Simulation summary

zinc metagermanate ilmenite, Te_{Ge}, on 1 of 8 sublattice sites by DFT-r2SCAN -> substitution energy E_sub 4.35 eV